DFT results

At the HISS level, a neutral titanium antisite on the magnesium site (Ti_Mg) in SnTiMg2 (P4/mmm, no. 123) (32-site supercell) shows an average DOS within approximately ±0.4 eV of the Fermi level of 0.386 states/eV per atom. According to DFT-r2SCAN, a substitutional vanadium impurity at the hafnium site (4-fold site) in Ti6Hf2C5 (Cm, no. 8) (1/4 substitution) has an average DOS within approximately ±0.4 eV of the Fermi level of 0.460 states/eV per atom. At the DFT-HSE06 level, Zn5NbZr4 (P4/mmm, no. 123) shows an average DOS within approximately ±0.4 eV of the Fermi level of 0.389 states/eV per atom. According to DFT-PBEsol, GaPd6CaSr (Cm, no. 8) has an average DOS within approximately ±0.4 eV of the Fermi level of 0.399 states/eV per atom, a shear modulus (VRH average) of 36.86 GPa, an E_Hill of 99.43 GPa, an ω_max(Γ) of the simulation cell of 268.6 1/cm, a Ca2Pd6Ga–Sr2Pd6Ga mixing energy (C2/m endmembers as reference) of 3.295 meV per atom and a VRH Poisson's ratio of 0.349.